Within r²SCAN+rVV10, the (001) face of PbBiO2F (P2_1/m) (d_slab = 14.4 Å) is found to have an E_surf of 0.60 J m-2.

The (010) face of Cr2O3 (Immm) (d_slab = 7.7 Å) was studied in TPSS (remark: not the ground state; doubtful: it includes the strain energy of another functional's geometry), where its E_surf equals 1.09 J m-2.